Simulation summary

Ir(CH₂CCH₂)(CO)₃* → Ir(CO)₃* + CH₂CCH₂* on CH₃C-precovered Ir(111) (6.2 CH₃C/nm²), A = 1.61 nm² | harmonic transition-state theory on RPBE//rev-vdW-DF2 (remark: an adsorbed state may be short-lived) | log10(kf/s⁻¹) at 200 °C 9.6 | log10(kf/s⁻¹) at 300 °C 10.2 | log10(kf/s⁻¹) at 400 °C 10.6
surface reaction N₂H₄(ads) → 2 NH₂(ads) on Mo(110) with N(CH₃)₂ preadsorbed at a coverage of 4.5 nm⁻², A = 1.12 nm² | harmonic transition-state theory on r²SCAN+rVV10//rev-vdW-DF2 (remark: the same calculation in rev-vdW-DF2 missed its lab check on clean surfaces' barriers; the layer rearranges into a higher form than its reference, and a lower one may exist; the barrier may be too high, as the path starts above the reactants' lowest state) | log10(kf/s⁻¹) at 200 °C 3.5 | log10(kf/s⁻¹) at 300 °C 5.1 | log10(kf/s⁻¹) at 400 °C 6.2 | log₁₀(k_−1/s⁻¹), reverse step, per site with θ = 1 for each reacting adsorbate, T = 300 °C -21.9
the reaction SiH3Cl* → SiH3* + Cl* on Si-terminated PtSi(011) (axes b < a < c) precovered with 5.1 F per nm², 1.58 nm² cell | harmonic transition-state theory on rev-vdW-DF2 (remark: this method missed its lab check on clean surfaces' barriers) | log10(kf/s⁻¹) at 200 °C -3.5 | log10(kf/s⁻¹) at 300 °C -0.9 | log10(kf/s⁻¹) at 400 °C 0.9 | log10 of the reactive uptake coefficient at 300 °C, excluding site blocking by the layer -13.6
reaction Al(C2H5)2(dmap)* → Al(C2H5)2* + dmap* on Al/Cu-terminated η2-CuAl(001) (axes b < c < a), dmap: 1-dimethylamino-2-propoxide | harmonic transition-state theory on optB88-vdW//rev-vdW-DF2 (remark: the same calculation in rev-vdW-DF2 missed its lab check on barriers; no saddle was found on the path) | log10(kf/s⁻¹) at 200 °C 5.1 | log10(kf/s⁻¹) at 300 °C 6.8 | log10(kf/s⁻¹) at 400 °C 8.0 | log₁₀(k_−1/s⁻¹), reverse step, per site with θ = 1 for each reacting adsorbate, T = 300 °C 9.0 | log10 γ at 300 °C, γ = reaction probability per gas-surface collision 0.0